{"compound": "tetragonal Ti4TaAl5", "space_group": "P4/mmm", "method": "AM05", "density of states within about 0.2 eV of the Fermi energy [states/eV per atom]": 0.827}
{"compound": "orthorhombic Pd2B", "space_group": "Pnnm", "system": "(010)-oriented surface, d_slab = 10.2 Å", "method": "optB88-vdW", "density of states within about 0.2 eV of the Fermi energy [states/eV per atom]": 0.284}
{"compound": "rhombohedral CrTi2ZrN4", "space_group": "R3m", "system": "(11-20)-oriented surface, d_slab = 4.6 Å", "method": "PBEsol", "density of states within about 0.2 eV of the Fermi energy [states/eV per atom]": 0.502, "electron spin polarization in an energy window around E_F [%]": 4.17, "maximum atom-resolved spin moment [μB]": 1.256}
{"compound": "RuAl8", "space_group": "I4/mmm", "system": "(101) surface, 14.2 Å film", "method": "r2SCAN", "density of states within about 0.2 eV of the Fermi energy [states/eV per atom]": 0.406}
{"compound": "tetragonal LaTiAlGe2", "space_group": "I-4m2", "system": "(100)-oriented surface, d_slab = 10.2 Å", "method": "r2SCAN", "density of states within about 0.2 eV of the Fermi energy [states/eV per atom]": 0.742}
{"compound": "trigonal GdAl2Si2", "space_group": "P-3m1", "method": "PBEsol", "density of states within about 0.2 eV of the Fermi energy [states/eV per atom]": 0.443, "electron spin polarization in an energy window around E_F [%]": -22.27, "maximum atom-resolved spin moment [μB]": 6.973}
{"compound": "BaPd2InGe", "space_group": "P4/nmm", "method": "HSEsol", "density of states within about 0.2 eV of the Fermi energy [states/eV per atom]": 0.520}
{"compound": "monoclinic Hf2Ti3Ge4", "space_group": "P21/c", "system": "(010)-oriented surface, d_slab = 3.4 Å", "method": "PBEsol", "density of states within about 0.2 eV of the Fermi energy [states/eV per atom]": 1.200}
{"compound": "tetragonal Hf3Fe2In", "space_group": "P4/mmm", "system": "(110)-oriented surface, d_slab = 12.9 Å", "method": "r2SCAN", "density of states within about 0.2 eV of the Fermi energy [states/eV per atom]": 0.686}
{"compound": "AuIn3", "system": "(100)-oriented slab, thickness: approx. 10 Å", "method": "LDA", "density of states within about 0.2 eV of the Fermi energy [states/eV per atom]": 0.410}
{"compound": "cubic TiVMoPt", "space_group": "F-43m", "method": "PBEsol", "density of states within about 0.2 eV of the Fermi energy [states/eV per atom]": 1.098, "mean Fermi velocity ⟨v_F⟩ [10⁵ m/s]": 2.520, "Voigt–Reuss–Hill shear modulus [GPa]": 93.06, "Hill Young's modulus E_H [GPa]": 246.2, "second-order elastic constant C11 [GPa]": 361.9, "second-order elastic constant C12 [GPa]": 165.7}
{"compound": "rhombohedral La2Y3", "space_group": "R-3m", "system": "(11-20)-oriented surface, d_slab = 3.6 Å", "method": "HSE06", "remark": "doubtful: the cells may differ in a second way, such as a distortion that only some of them made, so their differences needn't come from the stated change", "density of states within about 0.2 eV of the Fermi energy [states/eV per atom]": 2.282}